Computed values

WMoN2 [P3m1]
functional: DFT (r2SCAN)
resistivity times mean free path, ρλ (in the basal plane): 10.72 10⁻¹⁶ Ω m²
resistivity times mean free path, ρλ (along c): 6.944 10⁻¹⁶ Ω m²